| crystal | case | functional | new Si-Si bond length in the product [Å] | formed Cl-Si bond length in the final state (FS) [Å] |
|---|---|---|---|---|
| otherwise H-covered Si(111) | reaction SiCl4(g) → SiCl3* + Cl* (dissociative adsorption) at two neighbouring top atoms (bare Si and bare Si), 1.15 nm² cell | r²SCAN+rVV10 | 2.36 | 2.08 |